Computed values

GeF2⁻ formation by electron attachment to gas-phase GeF2Br with loss of a neutral bromine atom was studied in PBE0-D3(BJ)//ωB97X-D3(BJ) (remark: not checked against measurements), where its reaction threshold energy from thermochemistry at 0 K equals 0.40 eV.
Within ωB97M-V//ωB97X-D3(BJ), the gas-phase dissociative electron attachment e⁻ + Ru(MeCp)(NH2) → Ru(MeCp) + NH2⁻ (remark: not checked against measurements) is found to have a reaction threshold energy from thermochemistry at 0 K of 3.27 eV.
Within ωB97M-V//ωB97X-D3(BJ), the gas-phase ion-pair formation e⁻ + AsF2 → AsF⁺ + F⁻ + e⁻ (remark: not checked against measurements) is found to have a reaction threshold energy from thermochemistry at 0 K of 10.48 eV.
the gas-phase electron-impact dissociative ionization e + LaFCl2 → LaFCl⁺ + Cl + 2e was studied in PBE0-D3(BJ)//ωB97X-D3(BJ) (remark: not checked against measurements), where its reaction threshold energy from thermochemistry at 0 K equals 11.07 eV.
the gas-phase dissociative electron attachment e⁻ + ZrFCl2 → ZrFCl + Cl⁻ was studied in CCSD(T)//ωB97X-D3(BJ) (remark: not checked against measurements), where its reaction threshold energy from thermochemistry at 0 K equals 1.84 eV.
Within B2GP-PLYP-D3(BJ)//ωB97X-D3(BJ), the gas-phase dissociative electron attachment e⁻ + Ru(chd)(CO)2 → Ru(chd)(CO)⁻ + CO (chd: 1,3-cyclohexadiene) (remark: not checked against measurements) is found to have a reaction threshold energy from thermochemistry at 0 K of 1.23 eV.
Ga(AsH3)⁻ formation by electron attachment to gas-phase GaH(AsH3) with loss of a neutral hydrogen atom was studied in PBE0-D3(BJ)//ωB97X-D3(BJ) (remark: not checked against measurements), where its reaction threshold energy from thermochemistry at 0 K equals 2.19 eV.
Within CCSD(T)//ωB97X-D3(BJ), the gas-phase dissociative electron attachment e⁻ + W(CO)(NO) → W(CO) + NO⁻ (remark: not checked against measurements; some of this molecule's thresholds have a large triples correction; spin-contaminated; a ground state's spin is unsure) is found to have a reaction threshold energy from thermochemistry at 0 K of 3.55 eV.
Within r2SCAN-D4//ωB97X-D3(BJ), the gas-phase ion-pair formation e⁻ + Zr(OH) → Zr⁺ + OH⁻ + e⁻ (remark: not checked against measurements; an atom's spin-orbit lowering may be too small) is found to have a reaction threshold energy from thermochemistry at 0 K of 9.93 eV.
Within CCSD(T)//ωB97X-D3(BJ), the gas-phase dissociative ionization e⁻ + As(iPr)Cl2 → AsCl2⁺ + iPr + 2 e⁻ (remark: not checked against measurements) is found to have a reaction threshold energy from thermochemistry at 0 K of 11.18 eV.
the gas-phase dissociative electron attachment e⁻ + HfHCl3 → HfHCl2 + Cl⁻ was studied in CCSD(T)//ωB97X-D3(BJ) (remark: not checked against measurements), where its reaction threshold energy from thermochemistry at 0 K equals 1.86 eV.
the gas-phase dissociative electron attachment e⁻ + SnF4(OMe2) → SnF4⁻ + Me2O was studied in ωB97M-V//ωB97X-D3(BJ) (remark: not checked against measurements), where its reaction threshold energy from thermochemistry at 0 K equals -1.56 eV.
WF3Cl2⁻ formation by electron attachment to gas-phase WF4Cl2 with loss of a neutral fluorine atom was studied in B2GP-PLYP-D3(BJ)//ωB97X-D3(BJ) (remark: not checked against measurements), where its reaction threshold energy from thermochemistry at 0 K equals 1.53 eV.
Within r2SCAN-D4//ωB97X-D3(BJ), the gas-phase ion-pair formation e⁻ + GaMe2(OMe) → GaMe2⁺ + OCH3⁻ + e⁻ (remark: not checked against measurements) is found to have a reaction threshold energy from thermochemistry at 0 K of 8.47 eV.
Within CCSD(T)//ωB97X-D3(BJ), the gas-phase dissociative electron attachment e⁻ + AsH2Et → AsHEt + H⁻ (remark: not checked against measurements) is found to have a reaction threshold energy from thermochemistry at 0 K of 2.38 eV.
the gas-phase electron-impact dissociative ionization NbBr3 + e⁻ → Br⁺ + NbBr2 + 2e⁻ was studied in B2GP-PLYP-D3(BJ)//ωB97X-D3(BJ) (remark: not checked against measurements), where its reaction threshold energy from thermochemistry at 0 K equals 15.40 eV.